First-principles data

We ran DFT-HSE06 on rhombohedral MgCd2Hg2Te5 (space group R3m) (+1% (0001) biaxial strain) and found that its computed smallest direct gap is 0.796 eV.